r2SCAN+rVV10 run on CdI2-type NiO2, +0.8% strain applied along the [1-100] axis (remark: doubtful) finished: CBM effective mass = 0.76 m_0
HSE06+D3(BJ) run on monoclinic AsS in C2/c (remark: doubtful) finished: CBM effective mass = 0.63 m_0
MGGAC run on AlBNP in C2/m, on the lattice of GaBNP finished: CBM effective mass = 0.50 m_0
DFT-PBEsol run on triclinic Cs2H2SSe in P-1, under an applied pressure of 1.5 GPa finished: CBM effective mass = 0.43 m_0
SG4 run on beta-TeO3, -1.6% strain applied along the [0001] axis finished: CBM effective mass = 0.52 m_0
r2SCAN+D3(BJ)-ATM+SOC run on triclinic C4H5Br3O3 in P-1, under an applied pressure of 6 GPa finished: CBM effective mass = 1.13 m_0
DFT-HSE06 run on cubic Li4HF3 in Pm-3m, +0.75% strain applied along the [111] axis (remark: doubtful: the differences between the cells may be largely numerical noise or rounding) finished: CBM effective mass = 1.21 m_0
DFT-PBEsol run on monoclinic PbN3Br in P2_1/m finished: CBM effective mass = 0.95 m_0
DFT-r2SCAN run on tetragonal K2TeF2Cl4 in I4/mmm finished: CBM effective mass = 0.82 m_0
DFT-r2SCAN run on W3MoO12 in I4mm (remark: doubtful) finished: CBM effective mass = 0.27 m_0
DFT-r2SCAN run on tetragonal Rb2CaMgSb2 in P-4m2 finished: CBM effective mass = 0.19 m_0
TASK run on cubic MgBe3Se4 in P-43m finished: CBM effective mass = 0.40 m_0
TASK run on rhombohedral Sr3As2 in R-3c finished: CBM effective mass = 0.29 m_0
DFT-PBEsol run on monoclinic SrCa5Se6 in C2/m (remark: doubtful) finished: CBM effective mass = 0.37 m_0
rSCAN run on Hf3TeSeS4, 2D form finished: CBM effective mass = 0.43 m_0
DFT (LDA) run on monoclinic MgSbTe2Br in C2/m finished: CBM effective mass = 0.19 m_0
HSE12 run on monoclinic XeC2O4F2 in C2/m, (100) biaxial strain, ε = -3% finished: CBM effective mass = 2.33 m_0
DFT-HSE06 run on tetragonal BiGaO2S in P4mm finished: CBM effective mass = 0.31 m_0
DFT-PBEsol run on rhombohedral Na2AgTlF6 in R3 finished: CBM effective mass = 0.57 m_0
r2SCAN+D3(BJ) run on GaS in R-3m, at 1 GPa finished: CBM effective mass = 0.48 m_0
DFT-HSE06 run on monoclinic AuInGeSe2S2 in C2, +1.6% strain along the [100] axis, no transverse cell relaxation finished: CBM effective mass = 0.17 m_0
vdW-DF-cx run on orthorhombic MgHg2Zn3Se6 in Pmm2 finished: CBM effective mass = 0.07 m_0
WC run on davemaoite (CaSiO3) in Pm-3m, (001) biaxial strain, ε = -2.25% finished: CBM effective mass = 0.51 m_0
GLLB-SC run on monoclinic Cu4ScInAl2S4Se4 in C2, (100) biaxial strain, ε = +2% finished: CBM effective mass = 0.20 m_0